DFT results

HSE06 on r²SCAN geometries run on Ga-Zn-O in the amorphous phase (Ga:Zn at. ratio 1:1), Ga atom (bonded to 4 O; 3.47 Å from the defect) at an O vacancy holding one H (charge -1; as H on metal; the missing O was bonded to 2 Ga and 1 Zn; nearest metals Ga at 1.2 Å, Ga at 1.7 Å, Zn at 2.7 Å, Ga at 3.5 Å and Zn at 3.6 Å) (remark: such values missed their lab check; a learned potential made the glass; metals trap two of the electrons) finished: quadrupole coupling C_Q of ⁷¹Ga = -19.9 MHz
vdW-DF2 run on MoF6 adsorption complex on clean Al(111), coverage 0.91 per nm², intact (remark: at best metastable, as a reacted form is lower in r2SCAN+rVV10) finished: shortest bond from adsorbate F to surface Al = 1.80 Å
r²SCAN run on an extra Rh atom in amorphous MgSiO3, charge 0, mean over cells' lowest sites (remark: not checked against measurements; a learned potential made the glass; the glass settled further in some cells) finished: solution energy (against bulk Rh) = 3.13 eV, solution energy (against a free Rh atom) = -2.28 eV
HSE06 ΔSCF on r²SCAN+rVV10 geometries run on unterminated 4H-SiC(11-20) surface, S atom (in C2H5S; bonded to C, and to Si of the surface) of reacted EtSH (split into C2H5S (on Si) and H (on C)), coverage 0.93 per nm² (remark: its lab check passed, but had no case like this; other products may be lower) finished: core-level S 2p3/2 binding energy (from the vacuum level of the adsorbate-free surface, calibrated to one measured line) = 166.99 eV
r²SCAN on r²SCAN+rVV10 geometries run on clean (001)-oriented C54 TiSi2 surface, O atom (bonded to C, and to Ti of the surface) of intact adsorbed Mo(CO)6, coverage 0.64 per nm² (remark: the thin slab distorts; the surface is metastable, as it has a lower form; at best metastable, as a reacted form is lower) finished: Bader charge of O (ground state) = -1.24 e, Bader charge of O (with the core hole, counting its charge) = -0.79 e, adsorbate's gain of Bader electrons with the core hole (which overstates the charge transfer) = 0.76
r²SCAN+rVV10 run on OH-terminated α-cristobalite SiO2(101) with 4.9 single Si-OH groups per nm², band of the Si-O stretch of OH bonded to Si (mixed with the motion of the slab's own bonds; 2 modes per cell) at the reacting site before the step O-SiH2I* + H2O → O-SiH2(OH)* + HI (earlier: SiH2I2 binds at O-H and loses I as HI), 1.6 nm² cell (remark: not checked against measurements) finished: infrared intensity (per cell, field normal to the surface) = 72 km/mol
PBE0-D3(BJ)//ωB97X-D3(BJ) run on gas-phase oxidative addition Ir(C2H4)Cp + Cl2 → Ir(C2H4)CpCl2 (remark: the same calculation in ωB97M-V missed its lab check on transition metals' reaction enthalpies) finished: reaction enthalpy at 298 K = -357.4 kJ/mol
HSE06 on r²SCAN geometries run on amorphous mixed oxide of indium, gallium and zinc in the atomic proportions 2:1:2, O atom (bonded to 2 In and 2 Ga; 2.72 Å from the defect) at an O vacancy with one H 3.2 Å away (charge -1; as H on metal; the missing O was bonded to 1 In, 1 Ga and 2 Zn; the metals nearest to the vacant site are Ga at 1.5 Å, In at 1.9 Å, Zn at 2.2 Å, In at 3.0 Å and In at 3.6 Å) (remark: such values missed their lab check; a learned potential made the glass; metals trap two of the electrons, and in HSE06 such forms are almost never as stable as charge +1) finished: quadrupole coupling C_Q of ¹⁷O = -2.76 MHz
ωB97X-D3(BJ) run on transition state of the gas-phase reaction Hf(CH3O)(MeCp)2(CH3) + cyclo[OSiH2OSiH2] → Hf(OSiH2OSiH2(cyclo[C(CH3)CHCHCHCH]))(CH3O)(MeCp)(CH3), singlet path; second reactant: a molecular model of a siloxane ring of two Si; surface modeled: silica finished: Hf-C distance (breaking bond) = 2.64 Å, Hf-C Mayer bond order (breaking bond) = 0.60, Si-O distance (breaking bond) = 1.86 Å, Si-O Mayer bond order (breaking bond) = 0.63, Hf-O distance (forming bond) = 2.15 Å, Hf-O Mayer bond order (forming bond) = 0.47
r²SCAN run on single F atom inserted into amorphous Ru37Ta37N26, mean over cells, most stable site half filled in equilibrium with ideal F2 gas (remark: not checked against measurements; a most stable site has a host atom moved to another place, and a lower one may have been missed; a learned potential made the glass) finished: log10 of the gas pressure in bar (25 °C) = -107.4, log10 of the gas pressure in bar (100 °C) = -84.1, log10 of the gas pressure in bar (400 °C) = -42.8
harmonic transition-state theory on r²SCAN+rVV10//rev-vdW-DF2 run on I abstraction from adsorbed SiI3OCH(CH2N(CH3)2)(CH3), giving SiI2OCH(CH2N(CH3)2)(CH3)* and I*, on Ni/Si-terminated NiSi(010) (axes b < a < c) (remark: the same calculation in rev-vdW-DF2 missed its lab check on barriers; the surface itself rearranges; it probably has a faster way to split) finished: log10 of the forward rate constant in s⁻¹ (200 °C) = 9.5, log10 of the forward rate constant in s⁻¹ (300 °C) = 10.1, log10 of the forward rate constant in s⁻¹ (400 °C) = 10.5, log10 of the backward rate constant in s⁻¹ (300 °C, per site at unit coverages) = -7.1
r²SCAN run on beta-trisilicon tetranitride [P63/m], pair made of a boron atom occupying a silicon lattice site and a silicon-on-nitrogen antisite defect, on the N site with 3 Si neighbours at a mean 1.73 Å, net spin 1 μB at charge +1 and 0 μB at charge 0 (remark: the same atoms are lower as another defect; such barriers missed their lab check, and real ones can be far lower) finished: Marcus capture barrier (electron capture at charge +1) = 2.24 eV, classical capture barrier from the configuration-coordinate curves (hole capture at charge 0) = 0.03 eV, Marcus capture barrier (hole capture at charge 0) = 0.01 eV
HSE06 ΔSCF run on SiO2 on Si0.75Ge0.25(001) pseudomorphic to Si, O atom (bonded to 2 Si at 1.65 Å with an angle of 125°; 2.5 Å from the defect's centre; 1.4 Å into the Si0.75Ge0.25 from the interface) at interstitial H (charge 0; spin moment 1 μB; 0.6 Å into the amorphous SiO2 from the interface) in a stack (remark: atoms' shifts narrowly missed their lab check; one small model of the interface; the alloy is an ordered stand-in; the mean of any spin-split line; includes a wider rearrangement of the stack) finished: core-level O 1s binding-energy shift (relative to the same atom without the defect) = 0.29 eV
LAK on r²SCAN geometries run on In-Zn-O in the amorphous phase (In:Zn at. ratio 1:2), Zn atom (bonded to 4 O at 1.95 to 1.96 Å), defect-free, quenched sample 3 (remark: such values missed their lab check; a learned potential made the glass) finished: quadrupole coupling C_Q of ⁶⁷Zn = 25.3 MHz
r²SCAN+rVV10//rev-vdW-DF2 run on reaction Al(CH3)3Cl* → Al(CH3)2Cl* + CH3* on Al/Cu-terminated η2-CuAl(001) (axes b < c < a) (remark: this method puts whole depositions too far uphill) finished: reaction energy (each species adsorbed separately) = -0.74 eV
harmonic transition-state theory on optB88-vdW//rev-vdW-DF2 run on reaction Ni(iPr-dad)2* → Ni(CH3CH(CH3)NCHCHNC(CH3)CH3)(iPr-dad)* + H* on Ni(111), iPr-dad: 1,4-diisopropyl-1,4-diazabutadiene (remark: the same calculation in rev-vdW-DF2 missed its lab check on barriers; close to its periodic image, so may depend on the cell's size; the barrier may be far too high, as the path may not begin at the reactant's lowest pose) finished: log10 of the backward rate constant in s⁻¹ (300 °C, per site at unit coverages) = -1.0
HSE06 on r²SCAN geometries run on amorphous In2O3, In atom (bonded to 6 O; 3.79 Å from the defect) at an O vacancy holding one H (charge +1; as H on metal; the missing O was bonded to 4 In; nearest metals In at 2.1 Å, In at 2.1 Å, In at 2.4 Å, In at 2.5 Å and In at 3.5 Å) (remark: such values missed their lab check, which had only other elements; a learned potential made the glass) finished: quadrupole coupling C_Q of ¹¹⁵In = 180 MHz
rev-vdW-DF2 run on Cl in a subsurface interstitial site below the N-terminated (10-11) face of TaN in the ε phase, 1.2 Cl atoms/nm², most stable site 2.15 to 4.3 Å deep (remark: this method missed its lab check on pure metals; metastable, as a structure with a displaced host atom lies lower) finished: absorption energy (Cl taken from gaseous HCl minus ½ H2, negative if exothermic) = 7.17 eV, energy relative to Cl on the surface = 9.65 eV
rev-vdW-DF2 run on elementary step Co(CH2CHCH2)(CO)* → Co(CH2CHCH2)* + CO* on CoSi2(110) with mixed Co/Si termination (remark: this method missed its lab check) finished: activation barrier from the adsorbed reactant = 0.13 eV
r²SCAN+rVV10 run on polar orthorhombic (Pca21) ZrO2 with Mg on 3.12% of the cation sites and Mo on 3.12% of the cation sites, stress-free, one quasi-random Zr30MgMoO64 cell, uniform polarization reversal with oxygen crossing the cation planes, through Pbcm finished: mean travel of the anions relative to the cations = 0.711 Å, effective charge of an anion over its travel = -2.02 e
DD-PBE0 on HSE06 geometries run on wurtzite AlN [P63mc], Sc on Al's site next to Y on Al's site, charge -1, spin 1/2, about C1 symmetry, nucleus: Y with 5 N at 2.15 to 3.00 Å, part of the defect, 3.05 Å from the atom with the most spin finished: net spin on the atom (in its Voronoi cell) = 0.214 electrons
harmonic transition-state theory on rev-vdW-DF2 run on the reaction RhO(EtCp)* → RhO* + (EtCp)* on Rh(211) (remark: this method missed its lab check on barriers) finished: log10 of the backward rate constant in s⁻¹ (300 °C, per site at unit coverages) = 9.2
TASK run on substitutional Ga on the Al site near the interface of Al2O3 on Al0.25Ga0.75N(0001), 2.8 Å into the amorphous Al2O3 from interface 1, the Ga face, (0001), of Al0.25Ga0.75N against Al2O3, at a site bonded to 6 O (remark: one site in one model; shallow levels aren't counted) finished: stable charge across the gap of Al0.25Ga0.75N = 0.00 e
r²SCAN run on amorphous In-Ga oxide (In:Ga = 1:1), O atom (bonded to 3 In and 1 Ga; 3.38 Å from the defect) at interstitial H (charge -1; as H on metal; nearest metals In at 1.8 Å, In at 2.0 Å, Ga at 3.1 Å, Ga at 3.5 Å and Ga at 3.7 Å) (remark: not checked against measurements; a learned potential made the glass; usually not the lowest form at this charge; without the cell's charged background, about 0.2 eV higher per unit of positive charge; with the core hole its sign may differ) finished: initial-state O 1s binding-energy shift (relative to its element's mean in the defect-free film) = 0.45 eV, initial-state O 1s binding-energy shift (relative to the same atom without the defect) = 0.03 eV
r²SCAN+rVV10 run on a rearranged form of fluorinated monoclinic HfO2(-111), with F, after adsorbing 1.5 HF per nm², 1.31 nm² cell (remark: a rebuilt layer, which a real surface needn't reach) finished: highest occupied level of the slab's upper half (relative to vacuum) = -9.74 eV, lowest unoccupied level of the slab's upper half (relative to vacuum) = -4.19 eV
rev-vdW-DF2 run on CH3CH(CH3)OH* → CH3CH(CH2)OH* + H* on Ru(0001) at a MeCp precoverage of 1.9 nm⁻², 1.59 nm² cell finished: C-H distance in the transition state (breaking bond) = 1.53 Å, magnitude of the transition state's imaginary frequency (rigid slab) = 1032 cm-1, net Bader charge on the adsorbate in the transition state = -0.21 e, zero-point correction to the forward barrier = -0.17 eV
r²SCAN molecular dynamics run on rearranged form of amorphous Al2O3 with F, one impact of a neutral 35 eV Ar atom, incident along the normal, aimed at a point 0.1 Å from the highest Al atom, on a line that passes 0.84 Å from F 1.3 Å above the top and 0.10 Å from Al at the top, slab at 0 K, depths below the host's highest atom, negative above it (remark: one trajectory, not a mean; a learned potential made the glass) finished: kinetic energy of the slab (at 1 fs) = 0.00 eV, kinetic energy of the slab (at 6 fs) = 0.00 eV, kinetic energy of the slab (at 11 fs) = 0.05 eV, kinetic energy of the slab (at 16.1 fs) = 1.78 eV, kinetic energy of the slab (at 18.2 fs) = 4.83 eV, kinetic energy of the slab (at 22.9 fs) = 13.97 eV
r²SCAN run on Si [Fd-3m], interstitial Ar at the Lomer edge dislocation, Burgers vector 1/2⟨110⟩, line along ⟨110⟩, glide plane (001), core structure: 5/7 ring, one defect per 15.4 Å of line (remark: the crystal between the cell's cores is strongly sheared) finished: distance from Ar to its nearest atom (in the bulk, charge 0) = 2.55 Å, Löwdin charge of Ar (in the bulk, charge 0) = 0.30 e, relaxation volume (in the bulk, charge 0) = 25.0 Å³
r²SCAN+rVV10 with HSE06 band edges run on Ge4SeS3 [P-1], interstitial silver, an ordered alloy (remark: a lower state may be missing; such peaks were too low in GaN) finished: emission peak if radiative (hole capture at charge -1) = 0.68 eV
BEEF-vdW on rev-vdW-DF2 geometries run on bare rutile TiO2(110), ordered monolayer of the phosphonic acid C12H11O3P (R-PO(OH)2 → RPO3H* + H*, R = biphenyl-4-yl, H* on a surface anion), 3.49 molecules per nm², 2 per cell (remark: this kind of calculation missed its lab check; sensitive to the slab's thickness; such changes were mostly too negative; protons moved, so the layer isn't quite the equation's product) finished: change in work function on coating (the step in the vacuum level, with no band bending) = -1.74 eV
GGA-PBEsol run on Nb_2/NH-TiN(111) (full NH layer on the next N sites), lowest form found, unreacted with the surface (remark: the same calculation in r2SCAN+rVV10 missed its lab check; rests on an intact structure that is metastable against reacting with the surface; an idealized termination) finished: binding energy per atom against isolated adatoms (positive if bound) = 0.15 eV, energy to detach one atom as an isolated adatom = 0.30 eV, energy per atom relative to the bulk metal = 1.80 eV
HSE06 on r²SCAN geometries run on an extra Ru atom in amorphous CaMgSi2O6, charge +1, Fermi level at mid-gap, mean over cells' lowest sites (remark: not checked against measurements; a learned potential made the glass) finished: solution energy (against a free Ru atom) = -2.33 eV